According to r²SCAN, BiInV2O8 (P-3m1) (remark: has imaginary modes; without LO-TO splitting) has a highest Γ-point phonon frequency of 989 cm^-1.

According to r²SCAN+rVV10, SrCaZnSbAs (Cmc21) (remark: without LO-TO splitting) has a highest Γ-point phonon frequency of 235 cm^-1.